First-principles data

amorphous InGaZnO4 (cooled at 270 K/ps), O atom (bonded to 1 Ga and 3 Zn; 2.97 Å from the defect) at interstitial H (charge -1; as H on metal; nearest metals Zn at 1.7 Å, In at 1.9 Å, Zn at 2.6 Å, Ga at 2.8 Å and Ga at 3.0 Å)
functional: DFT (r2SCAN)
remark: such values missed their lab check; a learned potential made the glass; usually not the lowest form at this charge
¹⁷O C_Q: -3.63 MHz
electric-field-gradient (EFG) asymmetry η: 0.14